DFT results

free-standing TiO2 in the rutile structure (P42/mnm, (110) slab, thickness = 6 cation layers) (2×1, no adsorbates, 1 Mg_Ti + 1 V_O / 38 Å², dopants in the outermost cation layer) was studied in one-shot HSE06 on r2SCAN+rVV10 orbitals and geometries (remark: not checked against measurements), where its solution energy (taking up rock-salt MgO and giving off rutile TiO2) equals 1.135 eV per Mg. Within PBEsol on r2SCAN+rVV10 geometries, a free-standing (001) film of 6 cation layers cut from polar orthorhombic (Pca21) ZrO2 (polar axis c, 1×2 cell, with 2 × (OH⁻ added on the positive face and H⁺ added on the negative face), doped with 1 Mg for Zr and 1 O vacancy per 53 Å² cell, dopants in the outermost cation layer at the polarization's positive face) (remark: not checked against measurements; the doped film is only metastable; includes a lasting rearrangement of the host) is found to have a solution energy of magnesium for host + rock-salt MgO → Mg-doped host + monoclinic ZrO2 of 0.356 eV per Mg.